Simulation summary

HSE06 on r2SCAN+rVV10 geometries predicts that an unsupported 8-cation-layer HfO<sub>2</sub> (-101) slab cleaved from the monoclinic P21/c phase (-3% equibiaxial strain, adsorbate-free) (remark: not checked against measurements; the k-mesh can miss a band edge) has an E<sub>vac</sub> − E<sub>CBM</sub>(bulk) averaged over both faces of 2.00 eV.
transition-state theory on HSE06-D3(BJ)//r2SCAN+rVV10 gives the reaction [C5H9O2]* + Ru(EtCp)2 → EtCp* + [C5H9O2]Ru(EtCp) (Ru(EtCp)2 = bis(ethylcyclopentadienyl)ruthenium) at a full inhibitor layer of pivalic acid (bound by tBuCOOH + NH2* → C5H9O2* + NH3; 3.4 per nm²), less one molecule per cell, on a-Si<sub>3</sub>N<sub>4</sub> with an areal density of 4.3 per nm² for NH<sub>2</sub> and 4.3 per nm² for NH (1.16 nm² surface unit cell, gas-phase pressure of 10 Pa) (remark: not checked against measurements; from a constrained structure, not a true saddle; its edge-sharing tetrahedra may be unusually reactive; one patch of a glass that a learned potential made; the final products' energy is unknown; the slab has a lower form; with estimated vibrations) a log10 of net reaction events per site per second at 150 °C, disregarding competing reactions of -70.0, a log10 of net reaction events per site per second at 250 °C, disregarding competing reactions of -56.9 and a log10 of net reaction events per site per second at 350 °C, disregarding competing reactions of -48.0.
rev-vdW-DF2 predicts that *BF<sub>3</sub> → *BF<sub>2</sub> + *F over W(110) (remark: this method missed its lab check) has a forward activation barrier from the adsorbed reactant of 0.32 eV and an apparent activation energy relative to the gas-phase reactant of -0.31 eV.
r2SCAN+rVV10 predicts that the nonpolar orthorhombic Pbcn polymorph of Hf<sub>0.5</sub>Zr<sub>0.5</sub>O<sub>2</sub> at cation fractions of 12.5% In and 12.5% Ta (zero external stress, random alloy modelled by one Hf<sub>12</sub>Zr<sub>12</sub>In<sub>4</sub>Ta<sub>4</sub>O<sub>64</sub> SQS) has an average Bader charge of In of 2.03 e, an average Bader charge of Hf of 2.74 e, an average Bader charge of Zr of 2.70 e, an average Bader charge of Ta of 3.05 e and an average Bader charge of O of -1.34 e.
r2SCAN+rVV10 predicts that charge-compensated Y-doped tetragonal Hf<sub>0.5</sub>Zr<sub>0.5</sub>O<sub>2</sub> (P42/nmc) with Y on 12.5% of cation sites and vacancies on 3.12% of O sites (zero external stress, random alloy modelled by one Hf<sub>14</sub>Zr<sub>14</sub>Y<sub>4</sub>O<sub>62</sub> SQS) (remark: not checked against measurements) has an average high-frequency dielectric constant ε<sub>∞</sub> of 4.79.
HSE06 on r2SCAN geometries predicts that a Zn atom (bonded to 4 O; 3.69 Å from the defect) at interstitial H (charge +1; as a hydroxyl; nearest metals In at 2.6 Å, In at 2.6 Å, Zn at 3.7 Å, Zn at 3.7 Å and Zn at 3.8 Å) in amorphous InGaZnO4 of low density (4.75 g/cm³) (remark: such values missed their lab check; a learned potential made the glass) has a C_Q (e²qQ/h) of ⁶⁷Zn of 24.1 MHz.
LDA on r2SCAN geometries gives slip by 1/3[-1-123] on the (11-22) plane in Ge (space group P6<sub>3</sub>/mmc) (slip between atomic layers separated by 1.28 Å) (remark: not checked against measurements) a γ<sub>usf</sub> with in-plane atomic positions held fixed and relaxation along the plane normal of 1827 mJ/m².
ωB97M-V/SMD//B3LYP-D4 predicts that the sixth transition state in the aqueous cleavage of the Si-N bond of Si(NH2)3-N(CH3)SiH3 (a cluster model of SiCN) by acid hydrolysis with H3O⁺ (3 further explicit waters, etchant at 1 mol/L, associative path; at this point: H transfer) has a Wiberg bond order (WBO) of the silicon–nitrogen bond to the leaving group of 0.44, an intrinsic atomic orbital partial charge on the central silicon atom of 1.72 e and an IAO charge q(N) of the leaving atom of -0.78 e.
PBEsol + Boltzmann transport with a constant mean free path predicts that Ru<sub>2</sub>CsAs<sub>2</sub> (space group I4/mmm) (structure optimized with r2SCAN) (remark: the same calculation in r2SCAN missed its lab check; so anisotropic that a polycrystal's value can lie far from the mean) has a Hall carrier concentration n<sub>H</sub> at 295 K (from the magnitude of the mean R<sub>H</sub>) of 1.58 ×10²² cm⁻³ and a ratio of Hall mobility to mean free path (in nm) at 295 K of 1.85 cm² V⁻¹ s⁻¹.
rev-vdW-DF2 with HSE06 band edges gives Sn on Zr's site in ZrO2 (space group P42/nmc) (with the pure elements as reservoirs) (remark: not checked against measurements) an energy of defect formation with the Fermi level at the gap centre of 5.89 eV and a stable charge state q at midgap E<sub>F</sub> of 0.00 e.
r2SCAN meta-GGA gives GaAs (space group F-43m) (under a constant hydrostatic pressure of 4 GPa, in tension along [100], other stresses relaxed, stress and strain counted from the hydrostatic state) a volumetric strain at a tensile strain of 15% of 6.5 %, a volumetric strain at a tensile strain of 17.5% of 7.9 %, a volumetric strain at a tensile strain of 20% of 9.3 %, a volumetric strain at a tensile strain of 22.5% of 10.6 %, a volumetric strain at a tensile strain of 25% of 11.9 % and a volumetric strain at a tensile strain of 27.5% of 12.7 %.
ωB97M-V//ωB97X-D3(BJ) gives gaseous Ti(OtBu)3⁺ (cation of: tris(tert-butoxo)titanium) a multiplicity of the most stable spin state of 1.
B2GP-PLYP-D3(BJ)//ωB97X-D3(BJ) predicts that the gas-phase dissociative electron attachment e⁻ + CoCp(CO)(N2) → CoCp(N2)⁻ + CO (remark: not checked against measurements; the double hybrid and the other functionals disagree; a ground state's spin is unsure) has a 0 K thermochemical limit for the reaction of 1.92 eV.
binary-encounter-Bethe (BEB) theory on Hartree-Fock orbitals with an ωB97M-V threshold gives gaseous PbO2 (name: lead dioxide) (remark: not checked against measurements; too low, as an outer core shell is left out) a k<sub>iz</sub> (Maxwellian, T<sub>e</sub> = 2 eV) of 1.1e-16 m³/s, a k<sub>iz</sub> (Maxwellian, T<sub>e</sub> = 3 eV) of 1e-15 m³/s, a k<sub>iz</sub> (Maxwellian, T<sub>e</sub> = 5 eV) of 7.5e-15 m³/s and a k<sub>iz</sub> (Maxwellian, T<sub>e</sub> = 10 eV) of 4.1e-14 m³/s.
r2SCAN-D4//ωB97X-D3(BJ) gives the post-reaction complex for the gas-phase ligand metathesis IrCl3 + Zn(C2H5)2 → Ir(C2H5)Cl2 + Zn(C2H5)Cl (S = 1) (remark: not checked against measurements; strong spin-orbit coupling is left out) an enthalpy minus the summed enthalpies of the isolated reactants, all at 298 K of -251.3 kJ mol⁻¹.
BEEF-vdW on rescaled rev-vdW-DF2 geometries predicts that Sb-doped stepped Ir(211) (one dopant atom on the Ir site 2.2 Å below the surface) (remark: the same calculation in rev-vdW-DF2 missed its lab check on pure metals) has a ΔE<sub>sub</sub> (Sb from SbH<sub>3</sub>(g) − 3/2 H<sub>2</sub>(g), Ir to Ir(s)) of -0.48 eV and a segregation energy relative to the equivalent site 4.6 Å below the surface (negative if this site is favored) of -0.41 eV.
r2SCAN+rVV10 predicts that Mo_4 cluster on α-cristobalite SiO<sub>2</sub>(101) functionalized with Cl at 4.9 per nm² (lowest-energy 3D or upright configuration) has a minimum Mo-Mo interatomic distance in the cluster of 2.19 Å, a shortest interatomic distance to O in the surface of 2.24 Å, a q<sub>B</sub>(cluster) of 0.92 e, a Hirshfeld-partitioned net spin moment on the supported cluster of 0.1 Bohr magnetons and an energy to detach the cluster from the support with its shape held frozen (positive if bound) of 2.31 eV.
RPBE on rescaled rev-vdW-DF2 geometries gives one indium atom incorporated on the nickel sublattice of NiSi at 4.0 Å below the Ni/Si-terminated (111) face (b < a < c setting) (remark: the same calculation in rev-vdW-DF2 missed its lab check on pure metals; metastable, as a structure with a displaced host atom lies over 1 eV lower) an In-for-Ni substitutional energy with μ(In) = E(InH<sub>3</sub>, gas) − (3/2)E(H<sub>2</sub>, gas) and μ(Ni) = E(FM bulk Ni) per atom of 1.80 eV.
r2SCAN on r2SCAN+rVV10 geometries predicts that one He atom in OSG network (SiCOH) of composition Si<sub>30</sub>C<sub>10</sub>O<sub>55</sub>H<sub>30</sub> with a third as many CH3 groups as silicon atoms (remark: not checked against measurements; the glass is a bond-switching model; in some cells the top is approximate, as no saddle converged, or what the saddle joins is unconfirmed) has a median permeation barrier over 5 cells (highest point on the lowest-barrier path through the glass, relative to the free gas) of 0.15 eV and a median diffusion barrier over 5 cells (highest point on the lowest-barrier path through the glass, relative to the lowest-energy site) of 0.15 eV.
B3LYP-D4/C-PCM predicts that the second transition state in the aqueous cleavage of the Ge-Si bond of GeH(SiH3)2-SiH3 (a cluster model of SiGe) by OH⁻ (3 further explicit waters, etchant at 1 mol/L, direct path with no adduct; at this point: H transfer) has a germanium–silicon separation along the bond to the leaving group of 4.088 Å and an imaginary-mode frequency ν<sub>i</sub> (magnitude) of 1216 1/cm.
PBE0-D3(BJ)//ωB97X-D3(BJ) gives the gas-phase dissociation SnCl3(NMe2) → SnCl3 + NMe2 (remark: not checked against measurements) a D_0 of 2.33 eV.
RPBE gives an ordered alloy with Ga substituting for 1 of 8 Al atoms in AlN (space group P6<sub>3</sub>mc) (wurtzite, charge-neutral Al<sub>7</sub>GaN<sub>8</sub> supercell, space group P3m1, uniaxial tension along [0001], other stress components relaxed) (remark: not checked against measurements; earlier instabilities weren't tested) a theoretical tensile strength, taken at the first true-stress peak of 33.9 GPa, an engineering tensile strain at peak stress of 15 % and a relative change in theoretical tensile strength σ<sub>th</sub> vs. the pure host of -4.7 %.
binary-encounter-Bethe (BEB) theory on Hartree-Fock orbitals with an ωB97M-V threshold predicts that gaseous PH2Ph (name: phenylphosphine) (remark: not checked against measurements) has a k<sub>iz</sub> (Maxwellian, T<sub>e</sub> = 2 eV) of 6.2e-16 m³/s, a k<sub>iz</sub> (Maxwellian, T<sub>e</sub> = 3 eV) of 4.4e-15 m³/s, a k<sub>iz</sub> (Maxwellian, T<sub>e</sub> = 5 eV) of 2.5e-14 m³/s and a k<sub>iz</sub> (Maxwellian, T<sub>e</sub> = 10 eV) of 1.2e-13 m³/s.
r2SCAN+rVV10 predicts that a pseudomorphic Au overlayer on Pd(110) (1 ML film) (remark: the program warned about an electronic state; the slab's magnetism may be an artefact) has a surface work function of 5.26 eV, a minimum interatomic distance between the first monolayer and substrate Pd of 2.77 Å, a net Bader charge per atom of the first layer of -0.10 e, an absolute value of the Hirshfeld-projected spin moment per atom, top layer of 0.01 Bohr magnetons and a first moment of the top layer's d-projected DOS relative to E<sub>F</sub> of -3.18 eV.